Computed values

* W3Al (space group Pm-3n): r2SCAN bulk modulus 270 GPa
* orthorhombic Cu<sub>2</sub>GeSe<sub>3</sub> (space group Imm2), (001) plane strained biaxially by +1%, remaining dimensions unchanged: HSE06 energy relative to the unstrained cell 1.837 meV/atom, mean in-plane stress, positive in tension 1.314 GPa
* intermetallic MgYPt<sub>2</sub> (space group P4/mmm): HSE06 (remark: without LO-TO splitting) top optical phonon 329 cm⁻¹
* GaCuSTe (space group I2<sub>1</sub>2<sub>1</sub>2<sub>1</sub>): PBEsol volume 22 Å³ per atom